First-principles data

Q: What does RPBE ΔSCF on r2SCAN+rVV10 geometries give for a surface Ru atom (bonded to H and 9 Ru; 1.2 Å below the adsorbate-free surface's top heavy atom; one of 2 alike) beside reacted SiH3 (split into SiH2 (on O and Ru) and H (on Ru)) on Ru(0001), with a quarter layer of O in hcp hollows (2×2) (coverage 0.99 per nm²) (remark: its lab check passed, but had no case like this; other products may be lower)?
A: The core-level Ru 3d5/2 binding energy (from the Fermi level, calibrated to one measured line) is 279.60 eV and the core-level Ru 3d5/2 binding-energy shift (relative to the substrate's own line) is -0.40 eV.